β-Si3N4(0001) with 6.0 NH2 and 6.0 NH per nm², band of the twist of BH2 bonded to B and N (one mode per cell) at the reacting site after the step N-H* + B2H6 → N-B2H5* + H2, 1.5 nm² cell
functional: DFT-PBEsol
remark: not checked against measurements; the product may have lower forms
surface-normal component of the infrared intensity per cell: 1.3 km/mol

OH-terminated amorphous SiO$_2$ (4.1 OH nm⁻²), band of the bend of OH bonded to Si (the lower in wavenumber of 2 such; 2 modes per cell) at the reacting site before the step O-H* + O-HfBr3* → (O)2HfBr2* + HBr (earlier: HfBr4 binds at O-H and loses Br as HBr), 1.5 nm² cell
functional: DFT-PBEsol
remark: not checked against measurements; one small patch, and a learned potential made the glass
surface-normal component of the infrared intensity per cell: 13 km/mol

NH$_2$/H-terminated Si(100)-(2×1) (one of each per dimer, all NH$_2$ on the same side of the dimer row), band of the antisymmetric Hf-N stretch of N bonded to two C and Hf (mixed with the rock of CH3 bonded to C; rock of CH3 bonded to N; one mode per cell) at the reacting site after the step N-H* + Hf(NEtMe)4 → N-Hf(NEtMe)3* + HNEtMe, 1.2 nm² cell
functional: DFT-PBEsol
remark: not checked against measurements; the product may have lower forms; rough, from few k-points
infrared band strength per cell, summed over the two in-plane axes: 96 km/mol